DFT results

[PET-OMat-S (machine-learned potential)] Pb7SSe5Te (R3m), +1.5% uniaxial strain along [0001]: strain energy = 0.792 meV atom⁻¹, uniaxial stress (+ tensile, − compressive) = 0.563 GPa
[HSE] AgNa2Cl3 (P-3m1), on the lattice of KNa2Cl3: calculated VBM–CBM gap = 4.2 eV
[HSE] Mo4Co2NiRu (Pmm2): calculated VBM–CBM gap = 0.0 eV
[GGA-PBEsol] NpSi3 (No. 123): length of lattice vector a = 3.980 Å, lattice parameter c = 3.929 Å, calculated density = 8.573 g/cm³, mean NN distance = 2.796 Å
[rigid-ion Morse (force field)] strontium orthosilicate (Sr2SiO4) (No. 139) (remark: without LO-TO splitting): highest Γ-point phonon frequency = 798 cm⁻¹
[r²SCAN] SiPd2 (No. 139): length of lattice vector a = 2.951 Å, lattice parameter c = 9.675 Å, calculated density = 9.494 g/cm³, mean NN distance = 2.504 Å, shortest Pd–neighbor distance in the first coordination shell = 2.504 Å, longest Pd–X distance (X = first-shell neighbor) = 2.951 Å; vs experimental value: SiPd2 (hexagonal, large cell, P-62m): density = 9.46 g/cm³
[rVV10] ZnCoS2 (No. 115): largest atomic spin magnetic moment = 1.953 μB, hole effective mass (harmonic mean over directions) = 1.913 m₀
[M05] Y4Ta2O11 (No. 2): calculated VBM–CBM gap = 6.5 eV
[r²SCAN] HgCoS2 (No. 166): formation energy from the elements = -0.3 eV atom⁻¹
[AM05] yttrium hexaboride (YB6) (No. 221), under uniaxial strain of +3% in the [111] direction, other dimensions fixed: N(E) within ~0.2 eV of EF = 0.124 states/eV per atom
[GGA-PBEsol] Pd4Cu3Ga (No. 69): mean atomic volume = 13 Å³ per atom
[GGA-PBEsol] Sc2Ru3Co (No. 166): mean atomic volume = 15 Å³ per atom